Within BEEF-vdW, Sr2Ag4TeS3 in Amm2 (remark: doubtful: the cell and its end members may not have kept one structure) is found to have an excess enthalpy over a mechanical mixture of I4/mmm SrAg2Te2 and I4/mmm SrAg2S2 of 21.09 meV atom⁻¹.